Computed values

1. bixbyite O₃Y₂, silicon-for-yttrium substitution, on the Y site with 6 O neighbours at a mean 2.28 Å, net spin 1 μB at charge 0 and 0 μB at charge -1, in a metastable form at charge -1: HISS (remark: one charge is never the lowest (negative U); a lower electronic state was found; the host also self-traps holes; such values missed their lab check) vertical emission energy for radiative hole capture at charge state -1 5.35 eV
2. bare TiN(100), one impact of a neutral 5 eV H atom, incident along the normal, aimed at a point 0.1 Å from the highest Ti atom, on a line that passes 0.10 Å from Ti 0.2 Å below the top and 0.10 Å from N 2.2 Å below the top, slab at 0 K: r2SCAN molecular dynamics (remark: one trajectory, not a mean; leaves out the loss to the electrons, which may be larger) max. H depth relative to the highest host atom (positive below, negative above) -0.86 Å, minimum projectile–N separation during the impact 2.20 Å, minimum projectile–Ti separation during the impact 1.03 Å, peak recoil kinetic energy of any single Ti atom in the slab 0.19 eV, peak recoil kinetic energy of any single N atom in the slab 0.06 eV